| crystal | space group | functional | remark | result | experiment |
|---|---|---|---|---|---|
| HfMo2N3 | Immm | SevenNet-0 (machine-learned potential) | - | formation enthalpy -0.83 eV per atom | - |
| PbHfSi2O8 | Imm2 | LDA | - | CBM effective mass 0.29 m_0 | - |
| AlInO₃ | #161 | PBEsol | - | CBM effective mass 0.29 m_0 | - |
| Eu₇TaSi₄ | #31 | PBE+U | - | V/N 28.8 Å³/atom | - |
| In₄Ga₄SSe₇ | #6 | rev-vdW-DF2 | - | a 6.754 Å; unit-cell edge length b 3.890 Å; c-axis length 16.37 Å; volumetric mass density 5.108 g/cm³; mean nearest-neighbor separation 2.527 Å; interaxial angle β in the conventional cell 90.04 ° | - |
| Ca2MnVO6 | P4/mmm | PBE | doubtful: it includes the strain energy of another functional's geometry | formation enthalpy -2.61 eV per atom | - |
| CoAlO₃ | #148 | PBEsol | - | a 4.786 Å; c-axis length 12.85 Å; volumetric mass density 5.233 g/cm³; mean nearest-neighbor separation 1.863 Å; shortest center-to-vertex distance in the Co coordination polyhedron 1.900 Å; maximum first-shell bond length around cobalt 1.909 Å | - |
| 4H-SiC | #186 | LDA | - | formation enthalpy -0.28 eV per atom | formation enthalpy = -66.6 kJ/mol (4H) |